DFT results

[optB88-vdW//rev-vdW-DF2] C* adlayer on a tetragonal MoSi2(110) slab (Mo/Si termination), 1.25 nm² surface supercell (remark: not checked against measurements; the surface itself rearranges; may be far too high, as forms that rebuild the surface were set aside): average formation energy per adsorbate at a coverage of 8.8 nm⁻², relative to gas-phase CH4 and H2 = 2.19 eV
[r2SCAN+rVV10//rev-vdW-DF2] Ru(10-11) with an adlayer of Si atoms, 0.93 nm² surface supercell: average formation energy per adsorbate at a coverage of 1.1 nm⁻², relative to gas-phase SiH4 and H2 = -2.22 eV, average formation energy per adsorbate at a coverage of 4.3 nm⁻², relative to gas-phase SiH4 and H2 = -2.04 eV, average formation energy per adsorbate at a coverage of 7.6 nm⁻², relative to gas-phase SiH4 and H2 = -1.73 eV, average formation energy per adsorbate at a coverage of 9.7 nm⁻², relative to gas-phase SiH4 and H2 = -1.52 eV, average formation energy per adsorbate at a coverage of 11.9 nm⁻², relative to gas-phase SiH4 and H2 = -1.39 eV, average formation energy per adsorbate at a coverage of 15.1 nm⁻², relative to gas-phase SiH4 and H2 = -1.27 eV
[optB88-vdW//rev-vdW-DF2] an adlayer of atomic Br on Mo(110), 1.12 nm² cell: E_form per adsorbate (mean, 0.9 nm⁻², Br2(g) reference) = -2.80 eV, E_form per adsorbate (mean, 1.8 nm⁻², Br2(g) reference) = -2.83 eV, E_form per adsorbate (mean, 3.6 nm⁻², Br2(g) reference) = -2.84 eV, E_form per adsorbate (mean, 5.3 nm⁻², Br2(g) reference) = -2.78 eV, E_form per adsorbate (mean, 6.2 nm⁻², Br2(g) reference) = -2.69 eV, E_form per adsorbate (mean, 7.1 nm⁻², Br2(g) reference) = -2.67 eV